According to PBEsol on HSE06 geometries, Mn on Ga's site next to Si on Ga's site in wurtzite GaN (P63mc) (charge +1, spin 2, about Cs symmetry, nucleus: Mn with 4 N at 1.94 to 2.09 Å, part of the defect and with the most spin) (remark: not checked against measurements) has a quadrupole coupling eQVzz/h of ⁵⁵Mn of 36.4 MHz. At the DD-PBE0 on HSE06 geometries level, Mn on Ga's site in zinc-blende GaAs (F-43m) (charge -1, spin 5/2, about Td symmetry, nucleus: Mn with 4 As at 2.51 Å, part of the defect and with the most spin) (remark: not checked against measurements) shows a quadrupole coupling eQVzz/h of ⁵⁵Mn of 0.00 MHz. At the HSE06 level, a manganese dopant on a hafnium site in ordered Hf₀.₅Zr₀.₅O₂ (Pc, no. 7) (polar orthorhombic phase, Hf and Zr in alternate (001) planes, charge +1, spin 2, about C1 symmetry, nucleus: Mn with 6 O at 1.87 to 1.99 Å, part of the defect and with the most spin) (remark: not checked against measurements; a state with opposed spins is lower; the ground state is unsure) shows a quadrupole coupling eQVzz/h of ⁵⁵Mn of -10.9 MHz and a field-gradient asymmetry η of 0.88. At the HSE06 level, Mn on B's site in BN (F-43m) (charge +2, spin 1, about Td symmetry, nucleus: Mn with 4 N at 1.73 Å, part of the defect and with the most spin) (remark: not checked against measurements) shows a quadrupole coupling eQVzz/h of ⁵⁵Mn of 0.00 MHz. At the PBEsol on HSE06 geometries level, manganese on a lattice site in C (Fd3̄m, no. 227) (charge +1, spin 1, about C3v symmetry, nucleus: Mn with 12 C at 1.77 to 2.56 Å, part of the defect and with the most spin) (remark: not checked against measurements) shows a quadrupole coupling eQVzz/h of ⁵⁵Mn of 1.17 MHz. At the r²SCAN on HSE06 geometries level, Mn on Al's site in α-Al2O3 (R-3c) (charge +1, spin 3/2, about C3 symmetry, nucleus: Mn with 6 O at 1.87 to 1.92 Å, part of the defect and with the most spin) (remark: not checked against measurements) shows a quadrupole coupling eQVzz/h of ⁵⁵Mn of 2.42 MHz.